First-principles data

MnP-type NiSi, missing Ni atom
functional: r2SCAN meta-GGA
remark: not checked against measurements
lowest eigenvalue of the elastic dipole tensor (positive for lattice expansion): -5.9 eV
intermediate principal elastic dipole component (sign convention: positive = expansive): -4.9 eV
elastic dipole tensor, max. principal value (> 0 for expansion): -3.8 eV

N-Si2Ga dangling bond near the polar GaN/Si$_{3}$N$_{4}$ interfaces, 1.3 Å into the amorphous Si3N4 from interface 1, the Ga face, (0001), of GaN against Si3N4, total charge 0, reaction: N-H + H′2 → N-H′ + HH′
functional: r²SCAN+rVV10
remark: one path at one site in one model; an end point may not be fully relaxed; more than one step, with one saddle converged; the path dips below its end; not checked against measurements
reverse energy barrier: 1.17 eV

amorphous 5:1:6 indium-gallium-zinc oxide, In atom (bonded to 6 O; 2.63 Å from the defect) at interstitial H (charge +1; as a hydroxyl; nearest metals In at 2.6 Å, In at 2.6 Å, In at 2.7 Å, In at 2.8 Å and Zn at 3.5 Å)
functional: r2SCAN meta-GGA
remark: not checked against measurements; a learned potential made the glass; includes a lasting rearrangement of the glass; without the cell's charged background, about 0.2 eV higher per unit of positive charge; with the core hole its sign may differ
initial-state In 1s core-level shift (CLS) from the mean In binding energy in the defect-free film: 0.01 eV
In 1s BE shift (initial state only, same atom, defective minus pristine): 0.07 eV

a single In adatom on bare InAs(110)
functional: r²SCAN+rVV10
remark: this method missed its lab check on barriers
activation energy for adatom hopping along the easiest direction: 0.188 eV
adatom migration barrier for hopping in the second most favourable direction: 0.534 eV

a 4-atom Fe cluster on graphene, lowest heaped or upright form
functional: r²SCAN+rVV10
minimum intra-cluster Fe-Fe bond length: 2.30 Å
minimum distance to surface C atoms: 2.31 Å
cluster charge by Bader (QTAIM) partitioning: 1.30 e
Hirshfeld-partitioned net spin moment on the supported cluster: 11.2 μ_B
binding energy of the cluster to the surface, relative to the free cluster in the same frozen geometry (positive if bound): 1.16 eV

inward carbon diffusion at NbSi$_{2}$(10$\bar{1}$2) (Si-terminated), C at 1.0 at./nm², from its strongest binding site on the surface to its strongest within 2.15 Å below it
functional: rev-vdW-DF2 + harmonic transition-state theory
remark: not checked against measurements
decadic logarithm of the 200 °C rate coefficient in s⁻¹: 0.1
decadic logarithm of the 300 °C rate coefficient in s⁻¹: 2.3
decadic logarithm of the 400 °C rate coefficient in s⁻¹: 3.9

amorphous Al$_{2}$O$_{3}$ with an areal fluorine density of 7.2 atoms/nm², etch step *AlF + HF(g) → *AlF-F + H (on 1 O) (HF splitting its H-F bond), at a site with one Al that starts bonded to F at 1.78, O at 1.80, O at 1.88, O at 1.88 and O at 1.88 Å, 1.11 nm² cell
functional: r²SCAN+rVV10
remark: one patch of a glass that a learned potential made; one site of one small amorphous model; the surface is metastable, as it has a lower form
vibrational zero-point correction to ΔE‡ with respect to the pre-reaction adsorption complex: -0.05 eV
ZPE correction to the transition-state energy relative to the separated reactants: 0.02 eV
ΔZPE for reactant adsorption: 0.07 eV

VSi$_{2}$ (P6$_{2}$22, hexagonal), (10$\bar{1}$0) face, outer planes as cut: Si/Si2/V/Si2 at depths of 0.0/0.6/1.3/1.9 Å
functional: rev-vdW-DF2
remark: not checked against measurements
E$_{vac}$ − E$_{F}$: 4.70 eV
experiment: VSi2 (P6222): work function = 3.2 eV (298 K)

the reaction SiClI3* → SiI3* + Cl* on Si-terminated C49-TiSi2(021) (axes a < c < b)
functional: harmonic transition-state theory on optB88-vdW//rev-vdW-DF2
remark: the same calculation in rev-vdW-DF2 missed its lab check on barriers; the path may rise further; only an estimate, as no saddle converged; further bonds break past the saddle
log10 k$_{f}$(200 °C) in s⁻¹: 10.1
log10 k$_{f}$(300 °C) in s⁻¹: 10.5
log10 k$_{f}$(400 °C) in s⁻¹: 10.7
log10 of the reaction probability per incident gas molecule at 300 °C: -1.0

wurtzite GaN with Zn on 8.33% of the cation sites and O on 8.33% of the anion sites, stress-free, one quasi-random Ga44Zn4N44O4 cell
functional: HSE06 hybrid DFT
remark: not checked against measurements
k_t²: 1.7 %

gas-phase NH$_{3}$ activation by RhCl(CO)$_{2}$ through oxidative addition to yield RhH(NH$_{2}$)Cl(CO)$_{2}$
functional: ωB97M-V//ωB97X-D3(BJ)
remark: this method missed its lab check on activation energies
enthalpy of the singlet transition state relative to the separated reactants at 298 K: 56.5 kJ/mol

one S adatom on unsupported puckered single-layer SnS
functional: dielectric-dependent range-separated hybrid r²SCAN
remark: one charge is never the lowest in HSE06 (negative U); such values missed their lab check
ε(-2/-1) − E$_{v}$: 2.24 eV
E$_{c}$ − ε(-2/-1): 0.85 eV
ε(-1/-2) vs. vacuum: -3.44 eV